{"compound": "Ga2AlP3", "space_group": "I-4m2, no. 119", "system": "ε_biax = -0.75% in the (001) plane", "method": "DFT (r2SCAN)", "lattice parameter a [Å]": 3.831, "c [Å]": 16.47, "volumetric mass density [g/cc]": 3.563, "average nearest-neighbor distance [Å]": 2.356, "smallest first-neighbour distance of phosphorus [Å]": 2.355, "longest P–neighbour distance in the first coordination sphere [Å]": 2.358}
{"compound": "ordered Sn0.5Ge0.5", "space_group": "Pmna, no. 53", "system": "+2% axial strain in the [010] direction", "method": "DFT (r2SCAN)", "lattice parameter a [Å]": 4.302, "b [Å]": 8.893, "c [Å]": 6.062, "volumetric mass density [g/cc]": 5.480, "average nearest-neighbor distance [Å]": 2.585, "smallest first-neighbour distance of tin [Å]": 2.673}
{"compound": "TiNbMoAl5", "space_group": "P4/mmm, no. 123", "method": "DFT (r2SCAN)", "lattice parameter a [Å]": 3.916, "c [Å]": 8.222, "volumetric mass density [g/cc]": 4.895, "average nearest-neighbor distance [Å]": 2.769}
{"compound": "BaInGa3", "space_group": "I-4m2, no. 119", "system": "ε_biax = +2% in the (001) plane", "method": "DFT (r2SCAN)", "lattice parameter a [Å]": 4.772, "c [Å]": 10.89, "volumetric mass density [g/cc]": 6.180, "average nearest-neighbor distance [Å]": 2.861, "smallest first-neighbour distance of indium [Å]": 2.788, "longest In–neighbour distance in the first coordination sphere [Å]": 2.788}
{"compound": "Rb2AuF", "space_group": "R-3m", "method": "DFT (r2SCAN)", "lattice parameter a [Å]": 4.285, "c [Å]": 22.86, "volumetric mass density [g/cc]": 5.302, "average nearest-neighbor distance [Å]": 3.016}
{"compound": "Ti6PdIn", "space_group": "Pm-3, no. 200", "method": "DFT (r2SCAN)", "lattice parameter a [Å]": 5.137, "volumetric mass density [g/cc]": 6.228, "average nearest-neighbor distance [Å]": 2.580}
{"compound": "ordered Mg0.75Hg0.25S", "space_group": "Cmmm, no. 65", "method": "DFT (PBEsol)", "lattice parameter a [Å]": 7.431, "b [Å]": 10.58, "c [Å]": 3.731, "volumetric mass density [g/cc]": 4.549, "average nearest-neighbor distance [Å]": 2.603}
{"compound": "ZnO", "space_group": "P3m1, no. 156", "method": "DFT (r2SCAN)", "lattice parameter a [Å]": 3.225, "c [Å]": 13.10, "volumetric mass density [g/cc]": 5.726, "average nearest-neighbor distance [Å]": 1.971, "measured": "ZnO (P63mc): density 5.66 g/cm³ (300 K)"}